Computed values

[DFT-HSE06] SnIrMnTi(110) surface in F-43m, film thickness 6.5 Å (remark: doubtful): work function = 4.4 eV